At the EAM (force field) level, Ag1 Ni4 Pd1 (F-43m, #216) shows an average volume per atom of 12.9 Å3/atom.
At the GGA-PBEsol level, Ga1 In1 N4 Sc2 (Ima2, #46) (at 7.5 GPa) shows an average volume per atom of 13.1 Å3/atom.
At the LAK level, Ag1 Ba1 Bi1 Sr1 (F-43m, #216) (biaxial ε∥ = +2%, (111) plane) shows an average volume per atom of 38.2 Å3/atom.
According to GGA-PBEsol, Mg2 O4 Sn1 Zn1 (C2/m, #12) (remark: doubtful: it relaxed to a cell whose proportions differ from the given one's by over 8%) has an average volume per atom of 11.2 Å3/atom.
According to r²SCAN+D3(BJ), C2 F6 S2 Se6 Zn1 (R-3, #148) has an average volume per atom of 19.5 Å3/atom.
At the HSE06 hybrid DFT level, Hg3 Se4 Te2 Zn3 (Cm, #8) (biaxial ε∥ = -1.6%, (100) plane) shows an average volume per atom of 27.7 Å3/atom.
According to MACE-MPA-0 (machine-learned potential), MnNi2Bi3S6 (C2/m) has an average volume per atom of 21.5 Å3/atom.
At the GGA-PBEsol level, Fe7 Ni1 (Cmmm, #65) shows an average volume per atom of 10.8 Å3/atom.
According to r2SCAN meta-GGA, Cs4PtO4 (C2/m) (+1.5% biaxial strain in the (001) plane) has an average volume per atom of 24.9 Å3/atom.
At the HSE06 hybrid DFT level, Ni7 Zr1 (P-6m2, #187) (remark: doubtful: the cell isn't fully relaxed) shows an average volume per atom of 12.3 Å3/atom.
According to MACE-MPA-0 (machine-learned potential), Al5 Fe1 Hf1 (P4/mmm, #123) (biaxial ε∥ = -1.2%, (110) plane) has an average volume per atom of 15.6 Å3/atom.
At the GGA-PBEsol level, Co1 Fe1 Mn1 Ni1 (R3m, #160) (biaxial ε∥ = +3%, (0001) plane) shows an average volume per atom of 10.8 Å3/atom.